Computed values

TaNbW2 (F-43m), at 12 GPa by PET-OMAD-S (machine-learned potential) (remark: without LO-TO splitting) => highest optical phonon frequency at Γ 247 1/cm
NaLiSb2F12 (R-3m) by RPBE => electron effective mass 1.15 mₑ
KVAl10O17 (Cm) by PBE+U => E_f -3.28 eV per atom
Cs2AlGaS4 (C2), +2.4% biaxial strain parallel to (001), zero out-of-plane strain by r2SCAN => electron effective mass 0.38 mₑ
GaAl2As3 (Cc) by PBEsol (remark: doubtful) => electron effective mass 0.33 mₑ
Ti3MoS7Se (P3m1), uniaxial strain ∥ [11-20]: +2.4% by WC (remark: doubtful) => average DOS within approximately ±0.4 eV of the Fermi level 0.335 states/eV per atom
AuAlTeSe (Pmm2), 6 GPa by PBE0 (remark: doubtful: the step to a band edge, which was taken from another method's bands, may not hold here) => calculated E_g 0.35 eV
GaSn11 (Cm) by PBEsol => E_f -0.02 eV per atom
Al5GaAs4Sb2 (P1), -1% biaxial strain in the (100) plane by CHGNet 0.3.0 (machine-learned potential) => strain-induced change in total energy 0.720 meV/atom, mean biaxial stress (tension positive) -0.413 GPa
Sr2HfTaO6 (P4/mmm) by SevenNet-0 (machine-learned potential) => cell volume per atom 13.8 Å^3/atom
PbSnSbBi (R3m) by PBE => a-axis lattice constant 4.911 Å, cell length c 19.95 Å, density 7.850 g/cm³, mean nearest-neighbour distance 3.216 Å
InAl2Sb3 (P3m1) by LDA => calculated E_g 0.51 eV